Formula  Space group  System  Functional  Remark  Result
Ge3Bi2Se6  No. 160  -  rev-vdW-DF2  -  density of states N(E) averaged over approximately E_F ± 0.4 eV 0.211 states/eV per atom
BaCrF6  No. 225  magnetic configuration: parallel  hybrid DFT (HSE06)  doubtful: the run may have ended in a false, metastable or unconverged electronic or spin state  density of states N(E) averaged over approximately E_F ± 0.4 eV 0.348 states/eV per atom; spin polarisation of the electronic states near the Fermi level 100 %; maximum local spin moment 1.708 μ_B
ordered Sc3Sn0.5Ge0.5Se2  No. 12  keeping the Sc6SnGeS4 lattice  DFT (PBEsol)  -  density of states N(E) averaged over approximately E_F ± 0.4 eV 0.527 states/eV per atom
Ba2Au6Tl5Pb  No. 6  -  hybrid DFT (HSE06)  -  density of states N(E) averaged over approximately E_F ± 0.4 eV 0.317 states/eV per atom
FePd9Zn2  No. 123  -  DFT (PBEsol)  -  density of states N(E) averaged over approximately E_F ± 0.4 eV 0.873 states/eV per atom; spin polarisation of the electronic states near the Fermi level -13.16 %; maximum local spin moment 3.103 μ_B
Ag3Rh3Ir6Al4  No. 8  keeping the Ag3Rh3Co6Al4 lattice  DFT (PBEsol)  -  density of states N(E) averaged over approximately E_F ± 0.4 eV 0.769 states/eV per atom
Zr2VAl3  No. 166  ferromagnetic configuration  DFT-LDA  -  density of states N(E) averaged over approximately E_F ± 0.4 eV 0.913 states/eV per atom; maximum local spin moment 0.000 μ_B
InAl5N5Sb  No. 156  -  vdW-DF  -  density of states N(E) averaged over approximately E_F ± 0.4 eV 0.089 states/eV per atom
ZrNbPt12Sb2  No. 139  -  DFT (r2SCAN)  -  density of states N(E) averaged over approximately E_F ± 0.4 eV 0.585 states/eV per atom; modulus of rigidity (Hill average) 55.23 GPa; Young's modulus (Voigt–Reuss–Hill average) 152.8 GPa; C11 271.6 GPa; C12 189.3 GPa; C13 186.3 GPa
CoPd2NiSi4  Pm  -3% biaxial strain in the (001) plane  DFT (r2SCAN)  -  density of states N(E) averaged over approximately E_F ± 0.4 eV 0.265 states/eV per atom; average in-plane normal stress (+ tensile, − compressive) -11.01 GPa
Nb2Mo3Se10  Cm  -1.2% biaxial strain in the (001) plane  GFN1-xTB (tight binding)  doubtful: it relaxed to a cell whose proportions differ from the given one's by over 8%  density of states N(E) averaged over approximately E_F ± 0.4 eV 0.599 states/eV per atom; E_strained − E_unstrained 2.010 meV per atom; average in-plane normal stress (+ tensile, − compressive) -1.565 GPa
PtNi4  No. 139  NSP calculation  DFT (PBEsol)  -  density of states N(E) averaged over approximately E_F ± 0.4 eV 2.148 states/eV per atom; total energy relative to the FM-initialised calculation 32.70 meV per Ni atom